Calculated properties

Q: What does LDA give for ScAl3Ga4S12 (R3) (remark: doubtful: it includes the strain energy of another functional's geometry)?
A: The mixing enthalpy with respect to R3c ScGaS$_{3}$ and R3c AlGaS$_{3}$ is 5.158 meV/atom.